Simulation summary

crystal & symmetry & case & method & transition-state energy for NH3 dissociation (MLIP energies and geometries) [eV] & E_ads(NH3, molecular) (MLIP energies and geometries) [eV] & co-adsorption energy of neighbouring NH3 fragments from a machine-learning interatomic potential at its own optimised geometries [eV] \\
\hline
LaNiZn & P-62m & (11-21) face & PET-MAD & -0.08 & -0.75 & -1.53 \\
ZrNiP & P63/mmc & (10-12) face & PET-MAD & -0.49 & -1.27 & -2.65 \\
GdCu5 & P6/mmm & (10-10) surface & PET-MAD & -0.28 & -1.03 & -2.04 \\
CsCl-type MgAu & - & (110) face & PET-MAD & 0.39 & -0.92 & -0.93 \\